Ir(111) slab with a p(2×2) array of O adatoms in threefold fcc positions (¼ monolayer), Br atom (bonded to 3 Ir of the surface; Br-surface Ir 2.54 to 2.80 Å) of reacted SiBr4 (split into Br2Si (on Ir and O) and 2 × Br (on Ir)), adsorbate coverage of 0.98 per nm² / r2SCAN+rVV10 (remark: other products may be lower) / height above the topmost non-hydrogen atom of the adsorbate-free surface: 1.0 Å
adsorbate-free Ru (0001) facet, O atom (bonded to C and Ru; O-C 1.25 Å, O-Ru 2.11 Å) of intact adsorbed Ru(acac)3, adsorbate coverage of 0.63 per nm² / r2SCAN+rVV10 (remark: partly dissociated, with a bond stretched by over 18%) / height above the topmost non-hydrogen atom of the adsorbate-free surface: 2.9 Å
AlN(10-10) with 1 ML of NH2 on Al and 1 ML of H on N (1 ML = one per top-layer atom of that element), Cl atom (in Cl3Si; bonded to Si; Cl-Si 2.21 Å) of the adsorbed product of the step N-H* + SiCl4 → N-SiCl3* + HCl, adsorbate coverage of 1.08 per nm² / r2SCAN+rVV10 (remark: the product may have lower forms) / height above the topmost non-hydrogen atom of the adsorbate-free surface: 2.4 Å
bare W(110), C atom (bonded to O and W, and to 3 W of the surface; C-O 1.27 Å, C-W 2.23 Å, C-surface W 2.08 to 2.65 Å) of intact adsorbed W(CO)6, coverage 0.88 per nm² / r2SCAN+rVV10 (remark: partly dissociated, with a bond stretched by over 18%; at best metastable, as a reacted form is lower) / height above the topmost non-hydrogen atom of the adsorbate-free surface: 1.7 Å
bare anatase TiO2(101), F atom (in C4F6; bonded to C; F-C 1.30 Å) of reacted hexafluorobutadiene (rearranged), coverage 0.86 per nm² / r2SCAN+rVV10 (remark: other products may be lower) / height above the topmost non-hydrogen atom of the adsorbate-free surface: 3.0 Å